Calculated properties

We ran PBEsol on Ni at the Rh position in Nb6WRh in No. 139 (substitution level 1/4) and found that its density of states within about 0.4 eV of the Fermi level is 0.826 states/eV per atom.
When the LaIr2SnSb (1 0 0) surface in No. 129 (film thickness 4.4 Å) is calculated with rev-vdW-DF2, the work function is 3.83 eV.